DFT results

formula & space group & method & result \\
\hline
V2Ta5C6Si & R3m & PBEsol & electronic density of states near the Fermi level (within about 0.4 eV) 0.465 states/eV per atom \\
CO2 & Ima2 & PBE & computed lowest direct band-gap energy E_dir 7.219 eV \\